DFT results

SrZrPd4Ga4 (P4mm) / GGA-PBEsol / density of electronic states g(E) within roughly 0.2 eV on either side of the Fermi level 0.583 states/eV per atom
La₂In (No. 194), under biaxial strain of +2% in the (0001) plane / GGA-PBEsol / density of electronic states g(E) within roughly 0.2 eV on either side of the Fermi level 1.568 states/eV per atom / elastic strain energy 7.300 meV/atom / mean biaxial stress (tension positive) 1.865 GPa
WMoN₂ (No. 156), under biaxial strain of +0.5% in the (0001) plane / DFT-LDA / density of electronic states g(E) within roughly 0.2 eV on either side of the Fermi level 0.338 states/eV per atom / elastic strain energy 1.095 meV/atom / mean biaxial stress (tension positive) 3.944 GPa
delta-AuSn, uniaxially strained by +1% along [112̄0] / r²SCAN / density of electronic states g(E) within roughly 0.2 eV on either side of the Fermi level 0.313 states/eV per atom / Fermi-surface average of vF 11.81 10⁵ m/s / elastic strain energy 0.055 meV/atom / axial stress under uniaxial loading (tensile positive) 0.256 GPa
Sc₃RuIr₂P₃ (No. 38), under biaxial strain of +1% in the (010) plane / DFT-LDA / density of electronic states g(E) within roughly 0.2 eV on either side of the Fermi level 0.504 states/eV per atom / elastic strain energy 3.426 meV/atom / mean biaxial stress (tension positive) 3.753 GPa
CuCo₂GaO₄ (No. 12), under biaxial strain of +0.8% in the (100) plane / DFT-LDA / density of electronic states g(E) within roughly 0.2 eV on either side of the Fermi level 0.304 states/eV per atom / elastic strain energy 1.023 meV/atom / mean biaxial stress (tension positive) 2.413 GPa
PbZnSTe (No. 123) / LDA+SOC / density of electronic states g(E) within roughly 0.2 eV on either side of the Fermi level 0.376 states/eV per atom / Fermi-surface average of vF 5.152 10⁵ m/s
BSb (No. 221) / RPBE / density of electronic states g(E) within roughly 0.2 eV on either side of the Fermi level 0.490 states/eV per atom / Fermi-surface average of vF 13.50 10⁵ m/s
Ta₂WMo₂ (No. 107), under biaxial strain of -1.5% in the (001) plane / r²SCAN / density of electronic states g(E) within roughly 0.2 eV on either side of the Fermi level 0.478 states/eV per atom
CoNiSi (No. 216) / GGA-PBEsol / density of electronic states g(E) within roughly 0.2 eV on either side of the Fermi level 1.462 states/eV per atom / Fermi-surface average of vF 2.077 10⁵ m/s / electron spin polarization in an energy window around EF -59.47 %
Sn₄SiGe₃ (No. 156) / GGA-PBEsol / density of electronic states g(E) within roughly 0.2 eV on either side of the Fermi level 0.119 states/eV per atom
EuCa (No. 123) / r²SCAN (remark: not the ground state; doubtful) / density of electronic states g(E) within roughly 0.2 eV on either side of the Fermi level 1.331 states/eV per atom / electron spin polarization in an energy window around EF 29.11 %
Se (No. 55) / PBE+D3(BJ) / density of electronic states g(E) within roughly 0.2 eV on either side of the Fermi level 0.481 states/eV per atom / energy per atom referenced to the P3121 structure 104.1 meV/atom
La₃Ag₃Si₂Ge (No. 174), under biaxial strain of +0.5% in the (0001) plane / r²SCAN (remark: doubtful) / density of electronic states g(E) within roughly 0.2 eV on either side of the Fermi level 0.108 states/eV per atom
HfZr₂CN₂ (No. 156), (112̄0)-plane biaxial strain: -3%, cell clamped out of plane / PBE+rVV10L / density of electronic states g(E) within roughly 0.2 eV on either side of the Fermi level 0.276 states/eV per atom
GeBiInS₄ (No. 119) / DFT-LDA / density of electronic states g(E) within roughly 0.2 eV on either side of the Fermi level 0.133 states/eV per atom